Computed values

formula; space group; system; theory; result
CdZn4Se2Te3; R3m; +2% uniaxial strain along [1-100]; PET-OMat-S (machine-learned potential); lowest optical phonon frequency at Γ (imaginary shown as negative) 27.12 cm⁻¹
tetragonal scheelite bismuth orthovanadate; I41/a, tetragonal; -; PBEsol; theoretical Eg (direct) 2.162 eV